DFT results

surface reaction Ta(CH3)Br4_ads → TaBr4_ads + CH3_ads on Al3Ta(110), Al termination by rev-vdW-DF2 => TS Ta···C distance (bond cleavage) 3.16 Å, imaginary frequency of the transition state (magnitude, rigid slab) 52 cm-1, net QTAIM charge on the adsorbate in the transition state -2.27 e, ZPE correction to the forward barrier -0.02 eV
the reaction TaH3(cyclo[CCHCHCHCH])(Cp)* → TaH3(Cp)* + cyclo[CCHCHCHCH]* on Si-terminated TaSi2(10-12) by rev-vdW-DF2 (remark: the barrier may be too low, as DFT didn't follow the whole path) => TS Ta···C distance (bond cleavage) 3.27 Å, imaginary frequency of the transition state (magnitude, rigid slab) 35 cm-1, net QTAIM charge on the adsorbate in the transition state -1.60 e, ZPE correction to the forward barrier 0.01 eV